## rutile-type zirconium oxide (P4$_2$/mnm), under biaxial strain of -1% in the (001) plane
DFT-PBEsol results
energy relative to the unstrained cell: 2.984 meV/atom
mean in-plane stress, positive in tension: -3.480 GPa

## Sn2PtSe6 (P-3m1)
PET-OMat-S+D3(BJ) (machine-learned potential) results
volume: 23.3 Å³/atom

## Fe$_5$CoNi$_4$ (P2/m), under biaxial strain of +1% in the (001) plane
DFT-PBE results
density of states within about 0.2 eV of the Fermi level: 0.726 states/eV per atom
spin polarisation near the Fermi level: -50.38 %
largest spin moment on one atom: 2.664 μB

## Sn4C3Ge (P3m1)
rev-vdW-DF2 results
volume: 19.0 Å³/atom

## InGa3Se3S (P3m1)
DFT-PBEsol results
mean electron mass: 0.11 m_e

## Cd2BiBr (R-3m), at 2 GPa
DFT-PBE results
lattice constant a: 4.306 Å
lattice constant c: 21.54 Å
density: 7.399 g/cm³
mean distance to the nearest neighbour: 3.035 Å
mean distance from the Cd site to its 6 nearest neighbours: 3.068 Å

## hexagonal gallium(II) telluride
DFT (LDA) results
density of states at the Fermi level: 0.015 states/eV per atom

## Ta$_6$Co$_6$Ni (R-3m)
DFT-PBE results
energy of formation: -0.25 eV/atom

## ScGaAlN$_3$ (P3m1)
MACE-MPA-0 (machine-learned potential) results
bulk modulus: 225 GPa

## molybdenum(IV) sulfide, two-dimensional (2D) nanosheet
DFT (r2SCAN) results
ionization energy: 6.10 eV

## Lu$_2$CNIBr, two-dimensional (2D) nanosheet
DFT (LDA) results
density of states within about 0.2 eV of the Fermi level: 0.162 states/eV per atom

## GeSi$_5$ (C2/m), -1.5% [001] uniaxial strain
DFT-PBE results
energy relative to the unstrained cell: 2.877 meV/atom
uniaxial stress, positive in tension: -2.957 GPa

## TiPtSe4 (P21/m)
rev-vdW-DF2 results
volume: 21.8 Å³/atom

## CrMoN$_2$ (P3m1)
PET-OMat-S (machine-learned potential) results
bulk modulus: 305 GPa

## Ba2ZrRuO6 (Fm-3m)
optB88-vdW results
remark: doubtful: it includes the strain energy of another functional's geometry
energy of formation: -2.96 eV/atom

## In$_2$Ga$_3$AlN$_6$ (P3m1)
DFT (r2SCAN) results
mean electron mass: 0.15 m_e